Q: What does rev-vdW-DF2 give for the band of the twist of SiH2 bonded to two Si (one mode per cell) at the reacting site before the step Cl* + H* → HCl(g) (with both atoms from the first of two neighbouring top atoms that aren't dimerised (SiH-Cl and SiH-H); each site atom also has an outer H) on (001) face of silicon (2×1 structure, rest of the surface covered with H) (2.4 nm² cell)?
A: The harmonic frequency is 578 1/cm.